Relaxed structures from a DFT study of these cases:
- an O vacancy with added NH near the interface of orthorhombic HfO2(100) on amorphous SiO2
- an O vacancy near the interface of orthorhombic HfO2(100) on amorphous SiO2

They can include metastable forms and reference structures, such as a clean host or a free molecule. Learned potentials proposed many of the starting structures, and made any amorphous part.

A periodic cell (HHf50NO173Si37, charge +2), relaxed in r2SCAN:
262
Lattice="11.2608 0 0 0.0512 11.2991 0 0 0 25.829" pbc="T T T"
O 9.633 7.978 0.003
O 11.152 10.234 0.029
O 6.701 1.082 0.136
O 2.861 6.024 0.145
O 4.93 7.652 0.204
O 9.263 1.908 0.313
O 0.33 6.762 0.319
O 7.23 8.845 0.275
O 4.837 4.128 0.435
O 2.439 10.919 0.388
Hf 2.406 1.837 0.935
Hf 9.073 4.111 0.942
Hf 1.083 4.955 0.931
Hf 3.537 9.285 1.053
Hf 11.243 8.578 1.17
Hf 6.798 10.691 1.239
Hf 5.876 2.782 1.349
Hf 4.608 5.881 1.255
Hf 10.423 0.607 1.426
Hf 8.189 7.375 1.392
O 4.22 1.581 1.793
O 10.867 3.684 1.845
O 8.75 10.694 1.754
O 6.545 6.166 1.868
O 1.846 8.414 1.883
O 7.674 3.309 2.42
O 2.021 3.381 2.444
O 5.32 10.049 2.398
O 0.944 1.082 2.461
O 9.891 7.893 2.544
O 3.229 5.556 2.648
O 8.857 5.577 2.573
O 4.154 7.872 2.628
O 6.469 1.005 2.721
O 10.996 10.181 2.67
O 0.725 6.096 2.949
O 7.48 8.601 3.009
O 3.015 10.661 3.042
O 9.769 1.604 3.127
O 5.295 3.948 3.059
Hf 4.594 0.5 3.587
Hf 0.265 2.827 3.596
Hf 7.026 5.077 3.62
Hf 2.414 7.286 3.582
Hf 9.232 9.649 3.688
Hf 5.625 8.546 3.937
Hf 7.921 1.793 3.998
Hf 3.418 4.04 3.99
Hf 10.265 6.268 3.991
Hf 1.256 10.826 3.966
O 3.474 1.935 4.483
O 10.297 4.201 4.522
O 5.795 6.478 4.476
O 1.24 8.73 4.495
O 8.056 11.035 4.532
O 0.5 1.274 5.045
O 9.527 8.06 5.037
O 5.037 10.301 5.019
O 7.271 3.537 5.052
O 2.732 5.786 5.098
O 1.663 3.52 5.219
O 8.423 5.791 5.196
O 3.917 8.036 5.231
O 10.66 10.325 5.249
O 6.133 1.276 5.306
O 4.646 4.224 5.73
O 0.153 6.483 5.737
O 6.905 8.772 5.694
O 2.43 11.021 5.745
O 9.114 1.994 5.772
Hf 9.07 4.052 6.249
Hf 4.552 6.301 6.23
Hf 0.075 8.579 6.228
Hf 2.29 1.776 6.254
Hf 6.815 10.832 6.253
Hf 8.077 7.382 6.548
Hf 10.321 0.605 6.586
Hf 5.835 2.846 6.622
Hf 1.358 5.093 6.626
Hf 3.631 9.616 6.581
O 6.388 6.184 7.111
O 1.919 8.453 7.105
O 4.091 1.737 7.222
O 10.883 3.932 7.182
O 8.633 10.764 7.167
O 0.825 1.114 7.642
O 9.851 7.917 7.612
O 5.381 10.178 7.648
O 7.606 3.41 7.698
O 3.149 5.605 7.661
O 8.749 5.637 7.813
O 4.275 7.916 7.838
O 11.013 10.147 7.804
O 6.483 1.124 7.942
O 1.974 3.349 7.911
O 7.491 8.493 8.342
O 9.725 1.715 8.442
O 5.262 3.899 8.435
O 0.77 6.213 8.36
O 3.048 10.732 8.38
Hf 2.515 7.368 8.807
Hf 9.192 9.671 8.832
Hf 4.694 0.593 8.932
Hf 0.17 2.834 8.906
Hf 6.92 5.195 8.87
Hf 10.154 6.382 9.117
Hf 1.201 10.807 9.146
Hf 7.856 1.928 9.278
Hf 3.452 3.921 9.281
Hf 5.675 8.641 9.264
O 1.251 8.722 9.618
O 5.648 6.538 9.699
O 10.363 4.342 9.865
O 3.474 1.859 10.018
O 8.251 11.216 9.951
O 0.525 1.211 10.227
O 2.728 5.736 10.193
O 9.575 8.095 10.189
O 10.658 10.293 10.331
O 5.123 10.39 10.255
O 7.264 3.709 10.381
O 8.383 5.944 10.37
O 6.157 1.431 10.588
O 1.62 3.441 10.562
O 3.851 8.103 10.554
O 6.973 8.898 10.946
O 11.275 6.535 11.025
O 9.07 2.236 11.114
O 4.606 4.243 11.061
O 2.269 10.782 11.114
Hf 0.174 8.588 11.328
Hf 4.451 6.315 11.428
Hf 9.826 0.445 11.513
Hf 9.011 4.279 11.465
Hf 2.117 1.475 11.589
Hf 1.256 5.132 11.555
Hf 6.696 10.905 11.639
Hf 8.214 7.557 11.808
Hf 5.945 3.01 12.058
O 6.38 6.309 12.133
O 1.776 8.241 12.338
Hf 3.361 9.427 12.265
O 10.867 3.952 12.471
O 8.455 10.977 12.561
O 2.738 5.832 12.777
O 9.87 8.462 12.775
N 0.24 0.665 12.941
O 11.109 10.526 12.914
O 3.475 0.996 12.983
O 8.838 5.834 12.961
O 6.1 1.225 13.09
O 5.169 10.316 13.054
O 7.534 3.801 13.169
O 4.58 7.584 13.2
O 1.883 3.258 13.307
O 4.602 3.383 13.531
O 7.276 8.218 13.527
Si 6.104 7.149 13.565
Si 4.806 0.474 13.774
H 0.344 0.837 13.933
Si 0.38 3.81 13.874
Si 10.275 9.439 14.005
Si 7.876 5.137 14.115
O 0.719 5.378 14.211
O 2.769 9.799 14.165
Si 3.255 3.428 14.357
Si 2.268 6.003 14.365
O 6.528 5.944 14.605
O 0.285 8.823 14.746
O 11.03 2.74 14.843
O 3.091 4.853 15.118
Si 1.863 8.921 15.143
O 9.151 9.726 15.109
O 2.351 7.363 15.163
O 4.793 0.647 15.396
O 8.812 4.984 15.419
O 2.886 2.306 15.46
O 0.381 0.369 15.933
Si 11.04 1.846 16.211
Si 4.13 1.795 16.374
O 9.488 7.414 16.351
O 5.053 3.141 16.496
O 9.492 1.639 16.586
Si 9.168 8.999 16.595
Si 9.412 5.831 16.692
O 1.786 9.541 16.65
O 10.815 5.099 17.062
Si 0.576 10.511 17.118
O 0.586 2.715 17.295
O 7.486 3.157 17.266
O 10.423 9.721 17.345
O 7.748 9.179 17.383
Si 6.014 3.624 17.713
Si 8.664 2.242 17.841
O 3.692 1.38 17.875
O 8.58 5.635 18.034
Si 11.071 3.88 18.127
O 6.048 5.202 18.102
O 0.861 0.051 18.454
O 8.019 1.02 18.655
O 9.711 3.166 18.678
Si 7.046 8.949 18.867
O 5.557 2.785 19.01
Si 7.294 5.848 18.961
O 5.438 9.105 19.16
Si 4.266 1.873 19.34
O 0.722 4.355 19.332
O 7.278 7.415 19.263
O 1.318 6.929 19.673
Si 8.426 0.13 19.941
O 7.798 9.973 19.86
Si 0.343 10.971 19.93
O 10.007 0.017 19.996
O 0.543 9.387 20.013
O 4.754 0.579 20.145
O 3.292 2.687 20.366
O 7.462 5.08 20.363
Si 1.198 5.47 20.369
O 3.073 8.796 20.423
Si 1.546 8.272 20.558
Si 4.684 8.826 20.596
O 2.654 5.132 20.941
O 1.019 0.478 21.103
O 7.975 0.915 21.248
O 5.099 4.36 21.178
O 5.177 7.454 21.309
Si 3.586 3.923 21.417
O 0.179 5.551 21.627
Si 4.716 0.209 21.727
Si 6.6 4.64 21.659
O 5.103 9.94 21.703
O 1.04 7.979 22.076
O 7.262 3.299 22.242
O 3.28 0.454 22.361
Si 7.253 1.705 22.417
Si 1.708 0.683 22.535
O 5.757 1.116 22.566
O 6.507 5.796 22.793
Si 0.434 6.646 22.798
Si 5.461 7.034 22.851
O 3.408 3.683 23.018
O 1.41 2.157 23.136
O 4.083 6.697 23.617
O 1.238 10.901 23.639
O 10.336 6.767 23.656
O 6.173 8.229 23.713
O 8.115 1.427 23.765
O 1.598 6.225 23.823
Si 2.537 2.859 24.109
Si 2.812 6.958 24.617
O 3.329 1.743 24.953
O 2.638 8.486 25.133
Si 10.134 6.429 25.239
Si 5.867 8.685 25.21
Si 1.141 11.073 25.224
Si 7.904 1.928 25.255
O 1.884 3.579 25.475
O 10.631 4.776 25.497
O 7.404 3.425 25.62
O 5.193 10.109 25.605
O 0.585 1.241 25.76
O 8.591 5.882 25.798

A periodic cell (HHf50NO173Si37, charge +3, net moment 1 μB), relaxed in r2SCAN:
262
Lattice="11.2608 0 0 0.0512 11.2991 0 0 0 25.829" pbc="T T T"
O 11.131 10.239 0.027
O 6.698 1.103 0.133
O 2.804 6.013 0.056
O 4.695 7.79 0.221
O 9.255 1.926 0.312
O 0.309 6.756 0.295
O 7.124 8.831 0.299
O 4.829 4.2 0.441
O 2.424 10.862 0.355
Hf 9.044 4.128 0.941
Hf 1.034 4.938 0.928
Hf 2.403 1.851 0.95
Hf 4.569 5.97 1.221
Hf 11.253 8.577 1.16
Hf 6.817 10.735 1.248
Hf 5.861 2.826 1.335
Hf 3.622 9.512 1.344
Hf 10.426 0.621 1.42
Hf 8.174 7.405 1.39
O 8.757 10.699 1.734
O 4.225 1.594 1.804
O 1.92 8.425 1.762
O 10.841 3.707 1.853
O 6.492 6.229 1.853
O 7.661 3.344 2.412
O 2.005 3.414 2.438
O 0.955 1.099 2.462
O 9.891 7.92 2.537
O 5.36 10.104 2.469
O 3.216 5.597 2.602
O 8.82 5.619 2.576
O 6.487 1.049 2.711
O 4.159 7.932 2.731
O 11.011 10.196 2.663
O 0.712 6.15 2.926
O 7.489 8.62 3.03
O 3.043 10.694 3.036
O 9.773 1.62 3.12
O 5.292 3.96 3.068
Hf 0.261 2.859 3.607
Hf 7.008 5.112 3.623
Hf 2.394 7.302 3.592
Hf 4.661 0.582 3.651
Hf 9.237 9.675 3.691
Hf 7.938 1.836 3.998
Hf 3.419 4.083 3.979
Hf 10.248 6.305 3.995
Hf 5.659 8.566 4.015
Hf 1.245 10.87 3.986
O 3.47 1.983 4.468
O 10.298 4.241 4.517
O 5.811 6.509 4.503
O 1.259 8.77 4.472
O 8.054 11.069 4.524
O 0.503 1.31 5.038
O 7.275 3.58 5.049
O 9.53 8.099 5.042
O 2.742 5.826 5.069
O 5.038 10.345 5.054
O 1.663 3.562 5.209
O 8.43 5.829 5.213
O 10.683 10.361 5.238
O 6.123 1.321 5.274
O 3.945 8.066 5.307
O 4.64 4.26 5.727
O 0.172 6.534 5.715
O 6.919 8.816 5.731
O 2.446 11.057 5.73
O 9.118 2.034 5.764
Hf 0.071 8.619 6.237
Hf 2.307 1.82 6.258
Hf 9.07 4.094 6.267
Hf 4.556 6.327 6.27
Hf 6.817 10.883 6.271
Hf 10.322 0.642 6.588
Hf 5.85 2.895 6.626
Hf 1.355 5.134 6.622
Hf 8.084 7.412 6.582
Hf 3.638 9.659 6.622
O 6.394 6.228 7.139
O 1.899 8.526 7.134
O 8.639 10.797 7.146
O 4.115 1.765 7.202
O 10.886 3.982 7.185
O 0.832 1.156 7.613
O 3.13 5.659 7.644
O 9.86 7.956 7.623
O 7.624 3.444 7.702
O 5.409 10.206 7.692
O 8.764 5.676 7.844
O 10.999 10.19 7.808
O 6.497 1.173 7.906
O 1.992 3.388 7.883
O 4.246 7.963 7.909
O 9.742 1.749 8.424
O 5.287 3.964 8.415
O 0.761 6.267 8.351
O 7.489 8.506 8.377
O 3.054 10.795 8.372
Hf 2.47 7.425 8.842
Hf 9.163 9.73 8.848
Hf 4.723 0.629 8.934
Hf 0.2 2.868 8.894
Hf 6.937 5.226 8.899
Hf 1.201 10.861 9.132
Hf 10.158 6.469 9.158
Hf 7.892 1.913 9.286
Hf 3.481 3.971 9.266
Hf 5.674 8.654 9.315
O 5.665 6.577 9.745
O 1.242 8.793 9.7
O 3.547 1.942 9.948
O 10.508 4.428 9.948
O 8.114 11.18 9.878
O 0.573 1.273 10.183
O 2.752 5.776 10.167
O 9.537 8.177 10.224
O 5.009 10.416 10.344
O 10.623 10.407 10.338
O 7.314 3.704 10.376
O 8.431 5.933 10.39
O 1.671 3.464 10.506
O 6.165 1.447 10.565
O 3.844 8.143 10.625
O 0.071 6.686 10.997
O 6.916 8.895 11.012
O 2.239 10.902 11.039
O 9.153 2.218 11.103
O 4.605 4.257 11.07
Hf 1.174 5.16 11.433
Hf 0.05 8.743 11.395
Hf 9.055 4.252 11.492
Hf 4.414 6.316 11.489
Hf 2.171 1.607 11.553
Hf 6.752 10.918 11.63
Hf 10.004 0.49 11.709
Hf 8.139 7.489 11.851
Hf 5.985 3.003 12.028
Hf 3.469 9.674 12.069
O 6.366 6.176 12.16
O 1.85 8.455 12.356
O 10.94 4.081 12.532
O 8.478 11.025 12.532
O 2.538 5.92 12.73
N 0.44 1.185 12.829
O 9.81 8.152 12.829
O 3.51 0.826 12.892
O 10.954 10.238 12.921
O 8.814 5.731 12.975
O 6.132 1.192 13.056
O 5.218 10.259 13.115
O 7.599 3.67 13.179
O 1.973 3.328 13.301
O 4.568 7.359 13.319
O 4.636 3.248 13.489
Si 6.095 6.955 13.64
O 7.232 8.063 13.589
Si 4.853 0.456 13.762
H 0.614 0.832 13.767
Si 0.467 3.823 13.924
Si 10.234 9.218 13.995
O 2.561 9.742 13.972
Si 7.922 4.997 14.153
Si 3.327 3.457 14.344
Si 2.301 5.997 14.38
O 0.803 5.295 14.515
O 6.552 5.747 14.651
O 11.043 2.712 14.804
O 0.231 8.579 14.768
O 3.327 4.929 14.999
Si 1.792 8.834 15.092
O 9.127 9.592 15.094
O 2.433 7.357 15.174
O 4.766 0.653 15.375
O 8.875 4.887 15.445
O 2.901 2.364 15.453
O 0.366 0.327 15.915
Si 11.024 1.805 16.157
Si 4.127 1.809 16.369
O 9.471 7.337 16.392
O 9.474 1.623 16.539
O 5.077 3.13 16.497
O 1.804 9.55 16.547
Si 9.169 8.926 16.599
Si 9.431 5.757 16.726
O 10.836 5.053 17.119
Si 0.578 10.471 17.086
O 0.586 2.639 17.26
O 7.494 3.132 17.288
O 10.444 9.653 17.318
O 7.764 9.155 17.401
Si 6.026 3.609 17.727
Si 8.672 2.197 17.826
O 3.678 1.391 17.866
Si 11.095 3.794 18.121
O 6.051 5.184 18.121
O 8.585 5.559 18.061
O 0.95 11.221 18.464
O 8.03 0.965 18.628
O 9.737 3.085 18.681
Si 7.06 8.922 18.875
O 5.553 2.771 19.022
Si 7.304 5.822 18.977
O 5.445 9.07 19.146
Si 4.255 1.866 19.336
O 0.793 4.245 19.304
O 7.306 7.39 19.273
O 1.312 6.872 19.649
Si 8.435 0.103 19.933
O 7.78 9.956 19.888
Si 0.35 10.9 19.941
O 10.067 11.258 19.973
O 4.721 0.556 20.128
O 0.527 9.323 20.148
Si 1.161 5.405 20.328
O 3.299 2.683 20.379
O 7.457 5.065 20.389
O 3.075 8.731 20.409
Si 1.561 8.185 20.576
Si 4.686 8.798 20.573
O 2.575 5.094 21.02
O 1.02 0.459 21.091
O 8.01 0.934 21.227
O 5.068 4.413 21.194
O 5.199 7.439 21.3
Si 3.572 3.914 21.434
O 0.034 5.501 21.5
Si 4.706 0.185 21.707
Si 6.582 4.639 21.672
O 5.077 9.913 21.686
O 1.141 7.797 22.113
O 7.209 3.284 22.259
O 3.281 0.439 22.373
Si 7.254 1.688 22.398
Si 1.706 0.664 22.521
O 5.771 1.065 22.542
Si 0.371 6.488 22.734
O 6.519 5.801 22.816
Si 5.449 7.014 22.836
O 3.437 3.638 23.039
O 1.409 2.134 23.144
O 4.037 6.584 23.52
O 10.325 6.732 23.64
O 1.234 10.882 23.635
O 1.513 5.844 23.698
O 8.111 1.427 23.758
O 6.026 8.23 23.767
Si 2.535 2.832 24.115
Si 2.701 6.671 24.407
O 2.279 8.239 24.804
O 3.327 1.729 24.979
Si 7.901 1.943 25.241
Si 10.108 6.435 25.23
Si 1.121 11.072 25.215
Si 5.739 8.737 25.252
O 1.881 3.562 25.49
O 10.597 4.771 25.494
O 7.391 3.44 25.609
O 5.138 10.188 25.687
O 0.589 1.24 25.765
O 8.569 5.902 25.802
O 9.62 7.995 25.823

A periodic cell (HHf50NO173Si37, charge +3, net moment 1 μB), relaxed in r2SCAN:
262
Lattice="11.2608 0 0 0.0512 11.2991 0 0 0 25.829" pbc="T T T"
O 2.816 6.012 0.049
O 11.14 10.234 0.027
O 6.709 1.095 0.134
O 4.708 7.782 0.207
O 9.264 1.923 0.319
O 0.322 6.752 0.294
O 7.135 8.825 0.293
O 4.832 4.192 0.45
O 2.434 10.861 0.353
Hf 9.056 4.122 0.947
Hf 1.046 4.939 0.946
Hf 2.41 1.846 0.953
Hf 4.575 5.969 1.22
Hf 11.261 8.57 1.161
Hf 6.824 10.725 1.249
Hf 5.864 2.817 1.342
Hf 3.628 9.502 1.336
Hf 10.431 0.613 1.425
Hf 8.181 7.393 1.385
O 8.764 10.692 1.735
O 4.229 1.579 1.808
O 6.501 6.213 1.85
O 1.928 8.415 1.761
O 10.852 3.695 1.858
O 7.668 3.329 2.417
O 2.012 3.395 2.449
O 0.961 1.083 2.469
O 9.899 7.905 2.534
O 5.362 10.089 2.461
O 3.218 5.577 2.596
O 8.829 5.604 2.57
O 6.49 1.032 2.717
O 4.173 7.907 2.706
O 11.014 10.185 2.663
O 0.72 6.133 2.923
O 7.496 8.61 3.021
O 3.046 10.673 3.038
O 9.778 1.606 3.126
O 5.297 3.938 3.075
Hf 0.265 2.839 3.613
Hf 7.016 5.092 3.622
Hf 2.411 7.288 3.59
Hf 4.661 0.564 3.654
Hf 9.245 9.659 3.692
Hf 7.941 1.816 4.004
Hf 3.422 4.061 3.981
Hf 10.255 6.287 3.991
Hf 5.665 8.549 4
Hf 1.246 10.853 3.988
O 3.473 1.96 4.481
O 10.299 4.219 4.516
O 5.811 6.49 4.492
O 1.256 8.748 4.459
O 8.06 11.05 4.528
O 9.537 8.076 5.034
O 5.043 10.321 5.04
O 0.501 1.291 5.052
O 7.276 3.557 5.051
O 2.744 5.803 5.068
O 1.668 3.537 5.218
O 8.433 5.806 5.196
O 10.686 10.34 5.242
O 6.124 1.295 5.286
O 3.938 8.046 5.269
O 4.642 4.236 5.728
O 0.173 6.502 5.714
O 6.923 8.792 5.716
O 2.442 11.037 5.734
O 9.118 2.006 5.771
Hf 0.085 8.589 6.233
Hf 2.295 1.796 6.27
Hf 9.072 4.068 6.26
Hf 4.557 6.31 6.254
Hf 6.826 10.856 6.272
Hf 10.323 0.617 6.604
Hf 5.833 2.869 6.631
Hf 1.356 5.105 6.628
Hf 8.091 7.388 6.566
Hf 3.637 9.631 6.601
O 6.396 6.195 7.115
O 1.922 8.467 7.1
O 4.1 1.741 7.218
O 10.891 3.945 7.176
O 8.646 10.77 7.165
O 0.834 1.123 7.644
O 9.869 7.922 7.608
O 7.609 3.421 7.697
O 3.144 5.62 7.651
O 5.397 10.185 7.658
O 8.756 5.647 7.814
O 11.018 10.158 7.804
O 6.493 1.133 7.927
O 1.98 3.359 7.911
O 4.275 7.927 7.855
O 7.505 8.493 8.349
O 9.733 1.726 8.435
O 5.26 3.91 8.429
O 0.771 6.221 8.353
O 3.055 10.745 8.382
Hf 2.517 7.374 8.819
Hf 9.2 9.675 8.843
Hf 4.707 0.6 8.943
Hf 0.179 2.844 8.915
Hf 6.927 5.202 8.882
Hf 10.162 6.385 9.128
Hf 1.208 10.812 9.156
Hf 7.865 1.931 9.282
Hf 3.453 3.924 9.3
Hf 5.683 8.644 9.276
O 1.249 8.726 9.613
O 5.652 6.541 9.698
O 10.359 4.344 9.86
O 8.258 11.22 9.944
O 3.478 1.865 10.023
O 0.531 1.22 10.23
O 2.728 5.742 10.195
O 9.585 8.099 10.191
O 10.664 10.298 10.335
O 5.126 10.395 10.26
O 7.268 3.71 10.376
O 8.387 5.947 10.372
O 6.16 1.431 10.576
O 1.625 3.45 10.567
O 3.859 8.108 10.554
O 6.982 8.901 10.949
O 11.281 6.534 11.028
O 9.07 2.232 11.11
O 4.614 4.248 11.058
O 2.266 10.777 11.112
Hf 0.184 8.592 11.336
Hf 4.453 6.322 11.433
Hf 9.838 0.448 11.523
Hf 9.011 4.277 11.468
Hf 2.123 1.468 11.6
Hf 1.259 5.135 11.577
Hf 6.704 10.903 11.642
Hf 8.22 7.557 11.817
Hf 5.942 3.005 12.058
O 6.383 6.319 12.132
O 1.792 8.227 12.328
Hf 3.369 9.429 12.278
O 10.867 3.929 12.462
O 8.464 10.975 12.558
O 2.762 5.813 12.783
O 9.878 8.453 12.778
N 0.257 0.643 12.945
O 11.122 10.507 12.914
O 3.483 0.959 12.982
O 8.836 5.827 12.963
O 6.105 1.218 13.083
O 5.19 10.303 13.061
O 7.526 3.799 13.16
O 4.582 7.593 13.197
O 1.883 3.222 13.306
O 4.592 3.359 13.522
O 7.284 8.217 13.533
Si 6.105 7.155 13.566
Si 4.821 0.46 13.78
H 0.369 0.81 13.937
Si 0.378 3.777 13.866
Si 10.291 9.423 14.013
Si 7.864 5.132 14.113
O 0.729 5.354 14.172
O 2.774 9.779 14.173
Si 3.253 3.396 14.361
Si 2.277 5.976 14.367
O 6.516 5.941 14.599
O 0.298 8.794 14.743
O 11.028 2.702 14.832
O 3.08 4.817 15.126
O 9.171 9.727 15.114
O 2.362 7.335 15.164
Si 1.873 8.892 15.15
O 4.813 0.634 15.401
O 8.791 4.968 15.418
O 2.894 2.272 15.462
O 0.381 0.327 15.958
Si 11.035 1.807 16.204
O 9.476 7.4 16.326
Si 4.144 1.781 16.378
O 5.063 3.131 16.488
O 9.488 1.617 16.584
Si 9.171 8.984 16.594
Si 9.408 5.819 16.677
O 1.796 9.501 16.658
O 10.815 5.076 17.012
Si 0.585 10.464 17.138
O 0.592 2.68 17.273
O 7.495 3.157 17.266
O 7.751 9.181 17.374
O 10.432 9.675 17.363
Si 6.022 3.631 17.7
Si 8.67 2.239 17.839
O 3.711 1.379 17.885
O 8.605 5.64 18.04
Si 11.084 3.865 18.081
O 6.063 5.215 18.065
O 0.944 11.253 18.497
O 8.018 1.03 18.665
O 9.73 3.165 18.661
Si 7.3 5.855 18.941
Si 7.047 8.957 18.856
O 5.555 2.822 19.015
O 5.439 9.128 19.149
O 0.78 4.36 19.243
O 7.268 7.42 19.249
Si 4.278 1.892 19.345
O 1.351 6.944 19.663
Si 8.425 0.133 19.943
O 7.799 9.975 19.857
O 10.008 0.016 19.992
Si 0.339 10.944 19.973
O 4.778 0.609 20.159
O 0.512 9.368 20.196
O 7.447 5.083 20.344
Si 1.172 5.468 20.312
O 3.301 2.701 20.375
O 3.077 8.821 20.442
Si 1.572 8.246 20.608
Si 4.692 8.854 20.584
O 2.571 5.107 21.007
O 1.01 0.511 21.111
O 5.063 4.437 21.187
O 7.971 0.915 21.254
O 5.186 7.479 21.291
Si 3.57 3.932 21.432
O 0.04 5.553 21.48
Si 6.585 4.661 21.641
Si 4.724 0.225 21.734
O 5.112 9.956 21.702
O 1.159 7.829 22.139
O 7.222 3.309 22.226
O 3.282 0.458 22.367
Si 7.248 1.717 22.413
Si 1.71 0.689 22.536
O 5.761 1.114 22.596
Si 0.384 6.509 22.736
O 6.534 5.83 22.778
Si 5.454 7.033 22.819
O 3.439 3.654 23.037
O 1.414 2.153 23.166
O 4.05 6.587 23.51
O 10.336 6.731 23.643
O 1.242 10.893 23.637
O 1.527 5.849 23.686
O 8.126 1.465 23.759
O 6.036 8.241 23.756
Si 2.55 2.848 24.126
Si 2.715 6.672 24.401
O 2.293 8.239 24.804
O 3.342 1.738 24.982
Si 10.12 6.428 25.232
Si 5.75 8.735 25.245
Si 1.127 11.071 25.219
Si 7.908 1.946 25.251
O 1.895 3.567 25.505
O 10.611 4.767 25.504
O 7.394 3.439 25.624
O 5.147 10.184 25.683
O 0.596 1.238 25.772
O 8.579 5.894 25.797
O 9.63 7.988 25.823
